Computed values

1. ScGaO3(001) slab (C2/c, No. 15), 7.9 Å film: HISS calculated smallest direct gap 5.618 eV
2. ThRhSb (F-43m), (110) surface, 9.4 Å film: TASK calculated smallest direct gap 0.626 eV
3. ScInZnSe3(110) slab (Cmcm, No. 63), 11.2 Å film: vdW-DF calculated smallest direct gap 1.772 eV
4. AuInTe2 (P21, No. 4): LDA (VWN) (remark: doubtful) calculated smallest direct gap 0.421 eV
5. Ag2SeO4 (Fddd, No. 70): HSE06 calculated smallest direct gap 2.555 eV
6. MgCd2Hg2Te5 (R3m), (11-20) surface, 9.2 Å film: HSE06 calculated smallest direct gap 1.860 eV
7. HgS(100) slab (Pmmn, No. 59), 6.3 Å film: HSE06 calculated smallest direct gap 1.798 eV [measured: bulk HgS (hexagonal, P3121): band gap = 2.0 eV (300 K)]
8. Sc4CSn2(001) slab (I4/mmm, No. 139), 7.4 Å film: HSE06 calculated smallest direct gap 0.549 eV
9. BNbO4 (F-43m, No. 216): PBEsol calculated smallest direct gap 4.728 eV
10. Ba2AlSiP (P21/m, No. 11): optPBE-vdW calculated smallest direct gap 0.459 eV
11. Ge3N4, film, in (0001) orientation,, about 8 Å thick: HSE06 calculated smallest direct gap 1.974 eV
12. CsBH4, (001) film, about 14 Å thick (on the ordered crystal's own axes), with Cl for the outermost H: HSE06 calculated smallest direct gap 2.558 eV
13. BeCd2ZnS4(11-20) slab (R3m, No. 160), 3.8 Å film: HSE06 calculated smallest direct gap 3.711 eV
14. GeO (Pmn21): HISS calculated smallest direct gap 2.916 eV
15. Pd3V2S8 (P-3m1, No. 164), atomically thin sheet, 1 layer: HSE06+D3 calculated smallest direct gap 2.793 eV
16. BaGeAs2 (I-42d, No. 122): GAM calculated smallest direct gap 0.715 eV
17. ordered InP0.5Sb0.5, film, in (110) orientation,, about 9 Å thick: PBEsol calculated smallest direct gap 1.023 eV
18. InSbSnS(11-20) slab (R3m, No. 160), 7.1 Å film: PBEsol calculated smallest direct gap 0.703 eV
19. ZrSHBr (R3m, No. 160), atomically thin sheet, 2 layers: HSE06+D3(BJ) calculated smallest direct gap 1.428 eV
20. CaCO3 (P-1, No. 2): HSE06 calculated smallest direct gap 7.106 eV
21. H2InPO5 (P-1), (001) surface, 13.0 Å film: PBEsol calculated smallest direct gap 3.295 eV
22. ordered In0.25Al0.75P(010) slab (Cm, No. 8), 9.8 Å film: HSE06 calculated smallest direct gap 2.646 eV
23. Ba2HgSbBi (Cmc21, No. 36): r2SCAN (remark: doubtful: the gap is so narrow that the bands may be crossed or inverted) calculated smallest direct gap 0.084 eV
24. ZrF4 (Ccce, No. 68), atomically thin sheet, 1 layer: r2SCAN+D3(BJ) calculated smallest direct gap 6.316 eV
25. Cs4ZnAs2 (R-3m): HSE06 calculated smallest direct gap 1.531 eV, hole mass (harmonic mean over directions) 1.251 m_e
26. ScInS2 (P63/mmc), (11-20) surface, 5.5 Å film: HSEsol calculated smallest direct gap 1.932 eV
27. ordered Hg0.5Zn0.5Se(010) slab (Cm, No. 8), 10.3 Å film: HSE06 calculated smallest direct gap 1.701 eV
28. Ba2Zr3O8 (C2/m, No. 12): HSE06 calculated smallest direct gap 5.729 eV
29. LiH2N (C2/c), sheet, 2 layers: GW (G0W0@r2SCAN) (remark: doubtful) calculated smallest direct gap 6.048 eV
30. Pb5CdS6 (P-3m1, No. 164): HISS+SOC calculated smallest direct gap 0.728 eV, hole mass (harmonic mean over directions) 0.172 m_e
31. CuGeNO (Pmc21): HSE06 calculated smallest direct gap 2.736 eV
32. BaLaNO(11-20) slab (R3m, No. 160), 5.7 Å film: PBEsol+D3 calculated smallest direct gap 0.785 eV